DFT results

Calculations on a Cl_{F} center in rhombohedral AlF3 (1/24 substitution) with HSE yield a calculated width of the largest electronic gap close to EF of 7.992 eV and a calculated occupied-unoccupied gap of 7.992 eV. As measured, undoped AlF3 (R-3c) has a band gap of 11.0 eV (approximate value).
Calculations on the (001) surface of NiCuAl in Cmcm (9.5 Å film) with WC yield an electron work function of 4.79 eV.
Calculations on a free-standing 2D crystal of scandium bromide ScBr3 in R-3 (2-layer stack) with HSE06+D3 yield a VBM depth below vacuum of 8.11 eV.
With GGA-PBEsol, we obtain for a P_{Ru} center in barium lanthanum ruthenium oxide Ba2LaRuO6 in P-1 (1/4 substitution) (remark: not the ground state) a substitutional energy of -3.49 eV.
With TM, we obtain for the tungsten germanide WGe2 in Fmmm a calculated band-gap energy of 0.00 eV.
With r²SCAN, we obtain for the Sc-Rh-Zn-Sn compound Sc2Rh4ZnSn in R-3m an average DOS within approximately ±0.4 eV of the Fermi level of 0.290 states/eV per atom.
Calculations on an In_{Ta} center (site 1 of 2) in Ta2CrSe4Te2 in P3m1 (1/8 substitution) with rVV10 yield an average DOS within approximately ±0.4 eV of the Fermi level of 0.537 states/eV per atom, a near-EF spin polarization of 16.94 %, a total spin moment per cell of 7.48 μB and a largest on-site spin moment of 2.242 μB.
With MACE-MPA-0 (machine-learned potential), we obtain for Mg2GaAl2InO8 in Cm an atomic volume of 10.8 Å³ per atom.
Calculations on the V-Co-Ga compound V3Co2Ga2 in R-3m with r²SCAN yield an average DOS within approximately ±0.4 eV of the Fermi level of 0.630 states/eV per atom, a near-EF spin polarization of 23.09 % and a largest on-site spin moment of 1.149 μB.
Calculations on the Zr-Rh-Au compound Zr2Rh2Au in P4/mbm with WC yield an average DOS within approximately ±0.4 eV of the Fermi level of 0.697 states/eV per atom.
With r²SCAN, we obtain for Pd substituting for Pt (site 1 of 3) in V2RhPt5 in Pbam (1 in 20) (remark: doubtful) an average DOS within approximately ±0.4 eV of the Fermi level of 0.917 states/eV per atom, a near-EF spin polarization of 55.61 %, a total spin moment per cell of 7.694 μB and a largest on-site spin moment of 1.637 μB.
With GGA-PBEsol, we obtain for Cd5SeTe4 in Imm2 (remark: without LO-TO splitting) a maximum zone-center phonon frequency (no LO-TO splitting) of 179 1/cm.
With HSE, we obtain for a neutral Sr vacancy in SrBiAsO5 in P-1 (32-atom cell) a calculated width of the largest electronic gap close to EF of 3.645 eV, a calculated occupied-unoccupied gap of 1.165 eV, a total spin moment per cell of 0.000 μB and a largest on-site spin moment of 0.323 μB.
With r2SCAN+SOC, we obtain for K substituting for Ti in Ti3Sn in Pm-3m (1 in 24) a substitutional energy of 3.69 eV.
With LDA, we obtain for Ta substituting for Sn in Ag2ZnSnS4 in I-42m (1 in 4) (remark: doubtful) a total spin moment per cell of 0.470 μB and a largest on-site spin moment of 0.234 μB.
With r²SCAN, we obtain for Mg2HgZnSe4 in I-42m a directional harmonic mean hole mass ⟨1/mh*⟩⁻¹ of 0.356 m_e.
Calculations on 4Hb-TaSe2 in P63/mmc with HISS yield an average DOS within approximately ±0.4 eV of the Fermi level of 0.439 states/eV per atom.
Calculations on the Fe-Ni compound Fe3Ni13 in P-6m2 with mBEEF yield an average DOS within approximately ±0.4 eV of the Fermi level of 0.656 states/eV per atom, a near-EF spin polarization of -56.33 % and a largest on-site spin moment of 3.115 μB.
With HISS, we obtain for KCN6O2 in P-1 a conduction-band effective mass of 2.65 m_e.
With GGA-PBEsol, we obtain for the Sc-Ti-Cu-Al compound ScTiCu4Al2 in I4_1/amd a c33 of 175.9 GPa, a c44 of 94.73 GPa, an isotropic Poisson ratio (VRH) of 0.299, a longitudinal wave velocity of the polycrystalline aggregate of 5.970 km s⁻¹, a transverse sound velocity vt of the polycrystalline aggregate of 3.194 km s⁻¹ and an elastic Debye temperature θD of 443.1 K.
With r2SCAN+D3(BJ), we obtain for a free-standing 2D crystal of In2Ga2S3Se in Cm (2-layer stack) a cleavage energy Ecl of 0.27 J m-2.
With vdW-DF-cx, we obtain for the (1 1 0) surface of Y-Au-Zn compound Y4Au3Zn in P4/mmm (t_film = 10.1 Å) an average DOS within approximately ±0.2 eV of the Fermi level of 0.796 states/eV per atom.
With MS-B86bl, we obtain for neutral antisite vanadium on the Ir sublattice (site 1 of 2) in V-Cr-Ir compound VCrIr6 in P-6m2 (24-atom supercell, elemental reference states) (remark: doubtful: it includes the strain energy of another functional's geometry) a defect formation enthalpy ΔHf of -0.21 eV.
Calculations on the calcium cobalt germanide Ca2Co5Ge4 in C2/m with GGA-PBEsol yield an average distance between Ca and its 11 nearest neighbours of 3.127 Å.